- Au in Fm-3m, intrinsic stacking fault on (111), in a short supercell: PBEsol on r2SCAN geometries (remark: the same calculation in r2SCAN missed its lab check on alloys) fault energy 33.0 mJ/m²
- C in Fd-3m, (111) ISF, 3% tensile strain normal to the plane, including the work done against the constant normal stress: LDA on r2SCAN geometries (remark: not checked against measurements) fault energy 91.0 mJ/m²